Calculated properties

the gas-phase dissociative electron attachment e⁻ + MoEtCl → MoCl + C2H5⁻; ωB97M-V//ωB97X-D3(BJ) (remark: not checked against measurements); thermochemical reaction threshold ΔE(0 K) 2.71 eV